Simulation summary

When the gas-phase dissociative electron attachment e⁻ + HfI(NMe2) → HfI⁻ + NMe2 is calculated with PBE0-D3(BJ)//ωB97X-D3(BJ) (remark: not checked against measurements), the thermodynamic threshold energy at 0 K is 3.21 eV.
We ran r²SCAN on H_i in the interfacial region of SiO2 on Si(110) (interface 1, 0.2 Å deep in Si, 1 bonded Si neighbours when charged +1, 1 when charged -1) (remark: one site in one model; its depth differs with its charge; the same calculation in HSE06 missed its lab check) and found that its ε(+1/-1) − E_VBM, Si is 0.72 eV.
When the Cl-for-O substitution in amorphous In-Ga oxide with 2 In to every 1 Ga (O site, pre-defect bonds 1.86/1.94 Å to Ga and 2.26 Å to In, E_F = E_C, vs. ½Cl2 and ½O2) is calculated with HSE (remark: a learned potential made the glass; not checked against measurements; one site in one model), the E_form, charge state +1 is 1.64 eV.
We ran scalar-relativistic r²SCAN on a single gas-phase pair of neutral As and Rb atoms (lowest electronic state identified) and found that its highest occupied one-electron energy level at an internuclear separation of 1.3 Å is -3.98 eV, its highest occupied one-electron energy level at an internuclear separation of 1.4 Å is -4.00 eV, its highest occupied one-electron energy level at an internuclear separation of 1.5 Å is -3.99 eV, its highest occupied one-electron energy level at an internuclear separation of 1.6 Å is -3.97 eV, its highest occupied one-electron energy level at an internuclear separation of 1.8 Å is -3.88 eV and its highest occupied one-electron energy level at an internuclear separation of 2 Å is -3.77 eV.
When an O atom (bonded to 1 In, 1 Ga and 1 Zn; 3.08 Å from the defect) at an O vacancy holding one H (charge +1; as H on metal; the missing O was bonded to 2 Ga and 1 Zn; nearest metals Ga at 1.8 Å, Ga at 1.9 Å, Zn at 2.6 Å, Zn at 3.0 Å and Zn at 3.2 Å) in a-InGaZnO4 at a low density of 5.24 g/cm³ is calculated with r²SCAN (remark: such values missed their lab check; a learned potential made the glass), the oxygen-17 quadrupolar coupling C_Q is 5.35 MHz and the electric-field-gradient (EFG) asymmetry η is 0.68.
We ran r²SCAN+rVV10//rev-vdW-DF2 on Ru(cyclo[CCHCHCHCH])Cp adsorbed on Ru(0001) (remark: the same calculation in rev-vdW-DF2 missed its lab check) and found that its reaction energy of formation from solid ruthenium, gaseous CH4 and gaseous H2 is 10.06 eV.
We ran rev-vdW-DF2 on a layer of adsorbed C5H5 on a Mo(110) slab (1.75 nm² surface supercell) (remark: not checked against measurements) and found that its ΔE_f per adsorbate at 4.0 nm^-2 vs. CH4(g) and H2(g), mean is 4.13 eV.
We ran GGA-PBEsol on (Ca, Hf)-codoped w-AlN with Ca on 16.7% and Hf on 16.7% of cation sites ((0001) thin film under -3% biaxial strain, one quasirandom Al32Ca8Hf8N48 supercell, monodomain state) (remark: the same calculation in r2SCAN+rVV10 missed its lab check) and found that its piezoelectric modulus d33,f of a laterally clamped film along the surface normal is 4.04 pm/V.
We ran transition-state theory on r²SCAN+rVV10 on the reaction Hf(NEtMe)4 → HfC12H32N4(H)* (in which the surface's O-H bond parts, with what it took from the surface in brackets; Hf(NEtMe)4 = tetrakis(ethylmethylamido)hafnium) at a full inhibitor layer of trimethoxy(propyl)silane (bound by Si(nPr)(OMe)3 + H* → SiC5H13O2* + CH4O; 2.5 per nm²) on amorphous HfO2 with 6.7×10¹⁴ OH/cm² (1.19 nm² periodic slab, gas held at 10 Pa) (remark: not checked against measurements; an unconfirmed saddle; one patch of a glass that a learned potential made; other bonds change too; with estimated vibrations) and found that its log10 of the rate constant of the reverse reaction in s⁻¹ at 250 °C is 3.2.
When an O atom (bonded to 1 In, 1 Ga and 1 Zn; 3.30 Å from the defect) at interstitial H (charge +1; as a hydroxyl; nearest metals Ga at 2.4 Å, Zn at 2.7 Å, Zn at 2.8 Å, Zn at 2.9 Å and Ga at 3.0 Å) in amorphous phase of In-Ga-Zn-O with 3:1:1 cation stoichiometry is calculated with r²SCAN (remark: such values missed their lab check; a learned potential made the glass), the oxygen-17 quadrupolar coupling C_Q is 5.58 MHz and the electric-field-gradient (EFG) asymmetry η is 0.44.
When CH3CO adsorbed on Rh(111) precovered with 6.0 CH3C per nm² (1.01 nm² cell) is calculated with RPBE//rev-vdW-DF2 (remark: the same calculation in rev-vdW-DF2 missed its lab check on clean surfaces), the formation energy E_f with respect to gaseous CH4, H2O and H2 is 2.99 eV and the adsorption energy penalty vs. the clean surface (positive = weaker binding) is 0.65 eV.
When perovskite-type LaScO3 ((111)-oriented single-domain P21/c film, misfit strain u_m = +2%, pseudocubic axes ordered a ≤ b ≤ c, 0 K, fixed-strain boundary conditions) is calculated with GGA-PBEsol (remark: not checked against measurements), the Tr(ε_static)/3 is 34.0, the static ε_r perpendicular to the film surface is 33.4, the static ε_r (E ∥ a) is 32.9, the static dielectric constant along b is 32.9 and the c-axis static dielectric constant is 36.1.
We ran RPBE//rev-vdW-DF2 on the reaction SiF3I* → SiF2I* + F* on Si-terminated C49-TiSi2(021) (axes a < c < b) (remark: the path may rise further; only an estimate, as no saddle converged) and found that its transition-state energy referenced to the vapor-phase reactant is 0.67 eV.
We ran r²SCAN+rVV10 on wurtzite ZnO with Hf on 2.08% of the cation sites and compensating vacancies on 2.08% of the cation sites (stress-free, one quasi-random Zn46HfO48 cell) (remark: not checked against measurements) and found that its a is 3.239 Å and its c-axis lattice parameter is 5.178 Å.
We ran LAK on r²SCAN geometries on an In atom (bonded to 5 O; 3.80 Å from the defect) at an O vacancy (charge +2; the missing O was bonded to 3 In and 1 Ga; nearest metals In at 2.2 Å, In at 2.3 Å, In at 2.4 Å, Ga at 2.4 Å and In at 3.1 Å) in amorphous phase of In-Ga-Zn-O with 4:1:1 cation stoichiometry (remark: such values missed their lab check, which had only other elements; a learned potential made the glass) and found that its QCC C_Q for In-115 is -87 MHz.
When a surface O atom (bonded to 2 Ga, and to Mo of the adsorbate; 0.1 Å above the adsorbate-free surface's top heavy atom) beside the adsorbed product of the step MoO2Cl2 → MoO2Cl* + Cl* on adsorbate-free β-Ga2O3(010) (surface coverage 0.73 nm⁻²) is calculated with r²SCAN ΔSCF on r²SCAN+rVV10 geometries (remark: its lab check passed, but had no case like this; the surface is metastable, as it has a lower form; the product may have lower forms), the binding energy E_b of the oxygen 1s level with respect to the vacuum level of the surface without adsorbates (calibrated to one measured line) is 537.39 eV, the O 1s chemical shift referenced to the substrate's own O 1s line is 1.05 eV, the O 1s XPS shift due to initial-state effects, measured from the substrate's own peak is 1.42 eV and the screening component of the substrate-referenced oxygen 1s binding-energy shift is -0.37 eV.
When the gas-phase reaction Al(OiPr)3 → Al(OiPr)2 + OiPr is calculated with r²SCAN-D4//PBE0-D3(BJ) (remark: not checked against measurements), the bond dissociation energy at 298 K (as an enthalpy) is 458.1 kJ mol⁻¹.
When silicon–oxygen bond rupture by the combined action of HF and HCl in water for the Si(CH3)(OH)2–OSiH3 cluster representing a low-k organosilicate (associative alternative to the most favorable pathway found, 1 M etchant as a preformed complex, 3 added explicit waters) is calculated with ωB97M-V/C-PCM//B3LYP-D4 (remark: this method missed its lab check), the Gibbs free energy barrier at 25 °C (largest rise from the reactants or any preceding minimum) is 59.8 kJ mol⁻¹.
When gaseous Hf(OiPr)3⁻ (singlet, anion of: triisopropoxohafnium) is calculated with ωB97X-D3(BJ), the ZPE correction is 7.960 eV.
When one CO molecule in a-C:H (36 at.% H, C96H54) (at the bottleneck in one periodic cell, closest contact 1.85 Å between C of the gas and H of the glass, opening centred 1.78 Å from the nearest atom of the undisturbed structure) is calculated with r²SCAN on r²SCAN+rVV10 geometries (remark: not checked against measurements; the glass is a bond-switching model; for the intact gas, which may also react with the glass; a lower path may be missing), the overall permeation barrier along the optimal minimum-energy path (MEP) through the glass, referenced to the isolated gas species is 1.31 eV and the bottleneck energy of the easiest diffusion path through the glass, relative to the most stable site is 1.42 eV.
When the magnesium–carbon complex (Mg_Si–C_i) in 4H-silicon carbide in No. 186 (4H polytype, charge -2, Cs symmetry, local vibrational mode: the 3rd highest of 3, in a phonon gap) is calculated with r²SCAN, the mode KE fraction on one Si (1.85 Å from defect C) is 0.17, the fractional contribution to the mode kinetic energy from one C neighbor 1.33 Å from the defect's C is 0.16, the kinetic energy distribution (KED) fraction for the C atom in the defect is 0.16, the kinetic energy fraction of the mode localized on a Si atom near the defect is 0.11, the mode KE fraction on one Si (1.77 Å from defect C) is 0.10 and the mode KE fraction on one Mg (2.17 Å from defect C) is 0.03.
When the reaction Ru(dmbd)(CO)3 → Ru(dmbd)(CO)2* + CO (Ru(dmbd)(CO)3 = tricarbonyl(2,3-dimethylbutadiene)ruthenium) on hydroxylated monoclinic ZrO2(-111) with 4.5 bridging OH nm⁻² (1.33 nm² periodic slab, gas held at 10 Pa) is calculated with transition-state theory on r²SCAN+rVV10 (remark: this method missed its lab check on sticking probabilities), the log10 of the site-normalised net rate (s⁻¹) at 150 °C, parallel reactions not considered is -8.2, the log10 of the site-normalised net rate (s⁻¹) at 250 °C, parallel reactions not considered is -7.0, the log10 of the site-normalised net rate (s⁻¹) at 350 °C, parallel reactions not considered is -6.2 and the log10 of the site-normalised net rate (s⁻¹) at 450 °C, parallel reactions not considered is -5.6.
We ran rev-vdW-DF2//r²SCAN+rVV10 on the reaction [C5H14NSi]* + HfI4 → I* + [C5H14NSi]HfI3* at a full inhibitor layer of (dimethylamino)trimethylsilane (bound by SiMe3(NMe2) → SiC5H14N* + ½ H2; 2.0 per nm²) on bare W(110) (1.48 nm² cell) (remark: not checked against measurements) and found that its E(adsorbed products) − E(separated reactants) is -0.29 eV.
When the gas-phase ion-pair formation e⁻ + Mo(NtBu)2Br2 → Mo(NtBu)2Br⁺ + Br⁻ + e⁻ is calculated with PBE0-D3(BJ)//ωB97X-D3(BJ) (remark: not checked against measurements), the thermodynamic threshold energy at 0 K is 7.55 eV.